r²SCAN+rVV10 run on Ba7SnBi2O2 (103) (I4/mmm), a half-occupied layer of Sn termination above Ba finished: tensile surface stress averaged over directions = 0.2 N/m
r2SCAN meta-GGA run on V3AsTe3 (10-10) (P6_3/m), Te termination above V finished: tensile surface stress averaged over directions = 0.3 N/m
r2SCAN meta-GGA run on Sr3AlO4F (112) (I4/mcm), a half-occupied layer of Sr4O2 termination above 2 O finished: tensile surface stress averaged over directions = -0.2 N/m
r2SCAN meta-GGA run on AlB2-type HfB2 (P6/mmm), (10-10) surface, ending in half a plane of Hf over B finished: tensile surface stress averaged over directions = 2.1 N/m
r²SCAN+rVV10 run on MgNi2Bi4 (023) (Cmcm), Bi termination above Bi, MgBi, Ni and NiBi finished: tensile surface stress averaged over directions = 0.5 N/m
r²SCAN+U+rVV10 run on CoAuF6 (P-1), (010) surface, ending in F over F and F finished: tensile surface stress averaged over directions = 0.0 N/m
r2SCAN meta-GGA run on B19 MoIr (100) (Pmma), MoIr termination above MoIr finished: tensile surface stress averaged over directions = 2.6 N/m
r²SCAN+rVV10 run on Sc6Bi5Te (010) (C2/m), Sc2Bi2 termination above Sc2BiTe finished: tensile surface stress averaged over directions = 1.4 N/m
r2SCAN meta-GGA run on Cu2MnTi3S8 (R-3m), (10-11) surface, ending in half a plane of Ti over Cu finished: tensile surface stress averaged over directions = -0.8 N/m
r2SCAN meta-GGA run on Mg4In2N (I41/amd), (103) surface, ending in Mg2In over Mg2InN finished: tensile surface stress averaged over directions = 0.7 N/m
r2SCAN meta-GGA run on Pu3Si2 (100) (P2_1/c), Si termination above Pu finished: tensile surface stress averaged over directions = 0.7 N/m
r2SCAN meta-GGA run on infinite-layer CaCuO2 (001), a half-occupied layer of CuO2 termination above Ca finished: tensile surface stress averaged over directions = -0.1 N/m
r2SCAN meta-GGA run on SrAu2Al (001) (Pnma), Au termination above Al finished: tensile surface stress averaged over directions = 0.5 N/m
r2SCAN meta-GGA run on La3Al4Ge6 (10-10) (P-3m1), a half-occupied layer of La termination above Al2Ge3 finished: tensile surface stress averaged over directions = 0.9 N/m
r²SCAN+rVV10 run on MgCdTe2 (R3m), (11-20) surface, ending in MgCdTe2 over MgCdTe2 finished: tensile surface stress averaged over directions = 0.3 N/m
r²SCAN+rVV10 run on CsScCl3 (11-20) (P6_3/mmc), a half-occupied layer of Cl termination above CsScCl finished: tensile surface stress averaged over directions = -0.1 N/m
r2SCAN meta-GGA run on GdCoSi2 (001) (Cmcm), GdCoSi2 termination above GdCoSi2 finished: tensile surface stress averaged over directions = 1.7 N/m
r²SCAN+rVV10 run on Bi10Te3 (R-3m), (10-11) surface, ending in Bi over Te, Bi, Bi, Bi, Bi, Te, Bi, Bi and Bi finished: tensile surface stress averaged over directions = 0.8 N/m
r2SCAN meta-GGA run on Sc3IrZn2 (110) (Cmmm), a half-occupied layer of Sc termination above Zn, Sc and Ir finished: tensile surface stress averaged over directions = 1.1 N/m
r2SCAN meta-GGA run on Bi2OS2 (150) (Cmc2_1), BiS termination above Bi finished: tensile surface stress averaged over directions = -0.1 N/m
r2SCAN meta-GGA run on ErP (Fm-3m), (111) surface, ending in half a plane of Er over P finished: tensile surface stress averaged over directions = -1.1 N/m
r2SCAN meta-GGA run on Sc4S3 (Cmmm), (110) surface, ending in half a plane of S over 2 Sc finished: tensile surface stress averaged over directions = 1.2 N/m
r²SCAN+rVV10 run on Cu3NbTe3Se (11-20) (R3m), a half-occupied layer of Cu2Te2 termination above CuNbTeSe finished: tensile surface stress averaged over directions = 0.1 N/m
r²SCAN+rVV10 run on Cd(H2PO3)2·H2O (1-10) (P-1), H (out of HO) termination above H, O (out of HO) and O finished: tensile surface stress averaged over directions = 0.2 N/m
r2SCAN meta-GGA run on vanadium dioxide(B), (010)-oriented surface, VO2 termination above VO2 finished: tensile surface stress averaged over directions = 2.4 N/m
r2SCAN meta-GGA run on Sr2CoOsO6 (I4/m), (101) surface, ending in half a plane of Co over O finished: tensile surface stress averaged over directions = -1.3 N/m
r2SCAN meta-GGA run on Ca2Ti3O8 (C2/m), (31-1) surface, ending in 2 O over Ti finished: tensile surface stress averaged over directions = 0.7 N/m
r2SCAN meta-GGA run on Ba3MgIr2O9 (P63/mmc), (11-20) surface, ending in 3 O over Ba3MgIr2O3 finished: tensile surface stress averaged over directions = -0.2 N/m
r²SCAN+rVV10 run on Ga4SnSb2Se (110) (I-42m), a half-occupied layer of Ga2Sb2 termination above Ga2SnSe finished: tensile surface stress averaged over directions = 1.6 N/m
r2SCAN meta-GGA run on Pt2CuZn (001) (I4/mmm), a half-occupied layer of CuZn termination above 2 Pt finished: tensile surface stress averaged over directions = 1.0 N/m
r2SCAN meta-GGA run on UTcC2 (111) (Pnma), C (out of UC) termination above U, Tc, C, Tc, U (out of UC) and 4 C finished: tensile surface stress averaged over directions = 2.2 N/m
r2SCAN meta-GGA run on Fe8Al (101) (I4/mmm), 3 Fe termination above Fe2Al finished: tensile surface stress averaged over directions = 1.8 N/m